Simulation summary

Crystal & Symmetry & Case & Functional & Remark & ΔΦ relative to the clean surface [eV] \\
\hline
copper & Fm$\bar{3}$m & foreign Ru atom on the (111) crystal face, non-reconstructed (557) slab, (100)-type close-packed steps, terraces 12.4 Å across, Ru_ad in a terrace fcc site, line density 1/(7.6 Å) parallel to the step & DFT-PBEsol & converged only to about 0.04 eV & -0.33 \\
Ru & P63/mmc & adsorbed atomic F on the (0001) surface, unreconstructed, with the B step (close-packed, with a triangular microfacet), on the vicinal (01-19) surface with terraces 10.5 Å wide on average, between A and B steps in turn, one F per 8.1 Å of step, with F in the terrace's middle, in an hcp hollow, bonded to 3 Ru of the terrace & DFT-PBEsol & converged only to about 0.04 eV & 0.06 \\